According to r2SCAN, monoclinic La-Ni-Cu compound La2Ni2Cu3 (C2/m) has an average QTAIM atomic volume of La of 23.2 Å³, an average QTAIM atomic volume of Ni of 17.0 Å³ and an average QTAIM atomic volume of Cu of 17.7 Å³.
At the r2SCAN level, rhombohedral nickel selenide (NiSe) (R3m) shows a DOS(E_F) of 0.37 per eV per atom.
According to r2SCAN, triclinic Ag-Zn-Al compound Ag5Zn2Al2 (P-1) has a ΔE_f of -0.01 eV per atom.
According to r2SCAN, tetragonal NbZrGe2Sb2 (P4mm) has a plasma frequency ω_p of 3.10 eV, a square root of the mean-square Fermi velocity of 5.11 ×10⁵ m/s, a ρ·λ of 27.6 ×10⁻¹⁶ Ω m², a lowest plasma frequency ω_p of 1.63 eV, a largest intraband plasma frequency of 3.62 eV and a resistivity × MFP along the best axis of 20.6 ×10⁻¹⁶ Ω m².